Calculations on an N vacancy near the interface of Si3N4 on Si(001) (2.3 Å into the amorphous Si3N4 from interface 2, at a site bonded to 3 Si, Fermi level at the VBM of Si, against N2 molecules) with r2SCAN meta-GGA (remark: one site in one model; probably a metastable form; not checked against measurements) yield a formation energy, charge state 0 of 4.03 eV.
Calculations on Mo-site Zn at an edge dislocation with b ∥ ⟨100⟩ in Mo (Im-3m) (b = ⟨100⟩, line direction ⟨011⟩, slip plane (011), defect spacing of 8.9 Å along the line) with DFT (PBEsol) yield a distance between Zn and its closest neighboring atom at the core of 2.52 Å, a Löwdin charge on Zn at the dislocation core of 1.07 e, a distance of the lowest-energy site from the dislocation core centre of 1.6 Å and an excess Voronoi volume of the lowest-energy site, evaluated in the undecorated dislocation core of -6.2 %.